Simulation summary

Crystal & Space group & System & Functional & Electron affinity [eV] \\
\hline
Rb2BaSn2Se4 & C2/m & (010) surface, 8.5 Å film & TASK & 1.7 \\